DFT results

According to DFT-r2SCAN, the 12 In atoms in amorphous In-Ga oxide (In:Ga = 1:5) (defect-free, quenched sample 3) (remark: not checked against measurements; a learned potential made the glass) has a mean initial-state 1s binding energy of the 5 In atoms bound to 5 O minus that of all In atoms of 0.13 eV and a mean initial-state 1s binding energy of the 7 In atoms bound to 6 O minus that of all In atoms of -0.10 eV.